Formula	Space group	Functional	Result
CaPd₂Sn	P6₃/mmc, No. 194	r2SCAN	R at λ = 450 nm 34 %; R at λ = 550 nm 49 %; R at λ = 633 nm 57 %; R at λ = 650 nm 60 %
Rb₂PuS₃	C2/m, No. 12	r2SCAN+rVV10	average Rb Bader charge 0.80 e; average Pu Bader charge 1.98 e; average S Bader charge -1.19 e
Y2MgCo2	Cmmm	r2SCAN	Fermi-level DOS projected onto Y 4d orbitals (per eV per Y atom) 0.79; Fermi-level DOS projected onto Co 3d orbitals (per eV per Co atom) 0.35
AgTaP₂O₆(P₂O₇)	P2₁2₁2₁, No. 19	r2SCAN	modulus of elasticity in shear 28.1 GPa; tensile modulus 67.1 GPa; Poisson's coefficient ν 0.19; crystal density 4.01 g/cm³; bulk modulus B 32.9 GPa; elastic anisotropy index Aᵁ 1.8